Simulation summary

amorphous In-Ga-Zn oxide (In:Ga:Zn = 1:1:4), O atom (bonded to 1 Ga and 2 Zn; 3.61 Å from the defect) at interstitial H (charge +1; as a hydroxyl; nearest metals Zn at 2.4 Å, In at 2.5 Å, Zn at 2.5 Å, In at 2.6 Å and Zn at 2.7 Å) / HSE06 on r²SCAN geometries (remark: such values missed their lab check; a learned potential made the glass; includes a lasting rearrangement of the glass) / quadrupole coupling C_Q of ¹⁷O: 4.18 MHz
monoclinic hafnium dioxide (space group P2₁/c, No. 14), Si-for-Hf substitution paired with a C-for-O substitution, charge -1, spin 1/2, on the O site with 4 Hf at a mean 2.20 Å, about C1 symmetry, nucleus: Hf with 6 O at 2.05 to 2.30 Å and 1 C at 2.51 Å, 2.51 Å from the atom with the most spin / PBEsol on HSE06 geometries (remark: this charge is never the stable one) / net spin on the atom (in its Voronoi cell): 0.019 electrons
Mn substitution for Mo at the (114)[1-10] symmetric tilt GB in C11b-type MoSi₂, solute on the Mo site 2.6 Å away from the interface plane, boundary area of 0.81 nm² per solute atom / r²SCAN (remark: not checked against measurements) / segregation energy from a substitutional site in bulk MoSi2 (negative if bound): -0.30 eV
HfB₂ (hafnium diboride) (space group P6/mmm, No. 191), Li diffusion via vacancies, occupying the Hf lattice site, associated with a missing Hf atom / RPBE on r²SCAN geometries (remark: the same calculation in r2SCAN missed its lab check; may not be converged with the cell's size) / activation energy of diffusion at a fixed vacancy concentration: 5.22 eV
anatase (titania), Fe-for-Ti substitution, N↑ − N↓ equivalent to 3 μB at q = +1 and 4 μB at q = 0 / r²SCAN (remark: the same atoms are lower as another defect; such energies were too low in their lab check) / vertical emission energy if radiative (electron capture at charge +1): 0.68 eV / vertical photoionization energy (electron release from charge 0): 2.44 eV
HfZrO₄ (HZO) (space group Pc, No. 7), Al-for-Hf substitution paired with an Al-for-Hf substitution, polar orthorhombic phase, Hf and Zr in alternate (001) planes, charge -1, spin 1/2, about C1 symmetry, nucleus: O with 1 Al at 2.03 Å, 1 Hf at 2.05 Å, 1 Zr at 2.18 Å and 1 O at 2.24 Å, 2.24 Å from the atom with the most spin / r²SCAN on HSE06 geometries (remark: this charge is never the stable one) / quadrupole coupling eQVzz/h of ¹⁷O: -2.91 MHz / net spin on the atom (in its Voronoi cell): 0.252 electrons
amorphous In-Zn oxide (In:Zn = 1:2), Zn atom (bonded to 5 O; 3.95 Å from the defect) at an O vacancy (charge 0; the missing O was bonded to 3 Zn; nearest metals Zn at 1.5 Å, Zn at 1.7 Å, Zn at 1.7 Å, Zn at 2.9 Å and Zn at 3.2 Å) / r²SCAN (remark: not checked against measurements; a learned potential made the glass; with the core hole its sign may differ) / initial-state Zn 1s binding-energy shift (relative to its element's mean in the defect-free film): -0.10 eV / initial-state Zn 1s binding-energy shift (relative to the same atom without the defect): -0.05 eV
the gas-phase protolysis Ti(CH3)Cl3 + HN(CH3)2 → Ti(N(CH3)2)(CH3)Cl2 + HCl / PBE0-D3(BJ)//ωB97X-D3(BJ) (remark: the same calculation in ωB97M-V missed its lab check on transition metals' reaction enthalpies) / reaction enthalpy at 298 K: 47.6 kJ/mol
migration of atomic nitrogen out toward the stepped (10-15) face of ruthenium, N coverage 4.9 nm⁻² (5 per cell), least strongly bound atom, lowest-energy site at depth 2.15–4.3 Å → lowest-energy subsurface site at depth ≤ 2.15 Å, others stay on the surface / RPBE on rescaled rev-vdW-DF2 geometries (remark: not checked against measurements; not the effective barrier, as the route passes a lower minimum that would trap the atom) / energy of the saddle point relative to the starting site (without zero-point energy): 1.04 eV
Ru segregated to the coincidence interface between Cu(111) and W(110), Γ = 1/1.11 atoms/nm², 10:8 interface supercell, twisted by 5.3°, W lattice strained -0.3% and -2.3% / RPBE (remark: the same calculation in r2SCAN missed its lab check; an idealized interface, with no sites tried inside the W; the conductor would break within itself first) / Rice-Wang change in the work of separation per solute atom (negative if embrittling) (solute on the W fracture surface): -0.11 eV
4H-silicon carbide, Si vacancy defect paired with an As-for-Si substitution, kk configuration on Si sites, total magnetic moment 2 μ_B for q = -1 and 1 μ_B for q = -2 / DD-r²SCAN (remark: the spin is unsure; from an extrapolated curve; such barriers missed their lab check, and real ones can be far lower) / classical capture barrier from the configuration-coordinate curves (electron capture at charge -1): 0.29 eV
surface-bound Mo(CO)₅ on silicon-terminated Mo₅Si₃(110) / rev-vdW-DF2 (remark: this method missed its lab check; a ligand is bound by another atom than usual) / formation energy (against Mo(s), CH4(g), H2O(g) and H2(g)): 7.63 eV